crystal  system  functional  remark  Zn 2p3/2 core-level shift with respect to the substrate line [eV]  initial-state contribution to the Zn 2p3/2 core-level shift relative to the substrate peak [eV]
hydroxyl-covered wurtzite-type ZnO(0001) bearing 5.6 bridge-bonded OH groups per square nanometer  surface Zn atom (bonded to 3 O, and to N of the adsorbate; 1.1 Å below the adsorbate-free surface's top heavy atom) beside the adsorbed product of the step O-Sn(iPr)(NMe2)2* + H2O → O-Sn(iPr)(NMe2)(OH)* + HNMe2 (earlier: Sn(iPr)(NMe2)3 binds at O-H and loses NMe2 as HNMe2), coverage 0.92 per nm²  r2SCAN ΔSCF on r2SCAN+rVV10 geometries  its lab check passed, but had no case like this; the slab has an unscreened polarization field; the slab's own field lowers the top's lines by roughly 0.2 eV against the substrate's; the product may have lower forms  0.26  0.26